Calculated properties

Formula	Space group	System	Theory	Remark	Result
C2Cl4N3P	Cmcm	-0.5% biaxial strain in the (001) plane	rev-vdW-DF2	-	harmonic mean of the directional hole effective masses 1.595 m₀; ΔE vs. the undeformed cell 0.118 meV per atom; average of the two in-plane principal stresses (tension taken as positive) -0.216 GPa
Mg2C3	Pnnm	at 3 GPa	r²SCAN+rVV10	doubtful	harmonic mean of the directional hole effective masses 1.234 m₀
high-pressure clinoenstatite (MgSiO3)	C2/c	+2% biaxial strain in the (100) plane	r²SCAN	doubtful	harmonic mean of the directional hole effective masses 3.000 m₀
ScHSSe	Cmc21	-	MN15-L	-	harmonic mean of the directional hole effective masses 0.555 m₀; median optical transition energy 5.876 eV
GaAlPAs	P3m1	+1.5% biaxial strain in the (0001) plane	LDA (VWN)	-	harmonic mean of the directional hole effective masses 0.174 m₀
ZrSn2S4Se2	Cm	+0.8% uniaxial strain along [010]	LAK	-	harmonic mean of the directional hole effective masses 0.494 m₀
C16H6S6	C2/c	-	EV93	-	harmonic mean of the directional hole effective masses 1.542 m₀
defect pyrochlore TlTaO3	-	-	GGA-PBEsol	-	harmonic mean of the directional hole effective masses 0.725 m₀
Rb2LiRhF6	Fm-3m	-	r²SCAN	doubtful	harmonic mean of the directional hole effective masses 5.920 m₀
As2S3	P21/m	-	DFT-LDA	-	harmonic mean of the directional hole effective masses 0.390 m₀
Ti2HgBr4	C2/m	-	r²SCAN+rVV10	doubtful: the gap is so narrow that the bands may be inverted	harmonic mean of the directional hole effective masses 1.310 m₀
chalcopyrite AgGaS2	I-42d	-	GLLB-SC	-	harmonic mean of the directional hole effective masses 0.548 m₀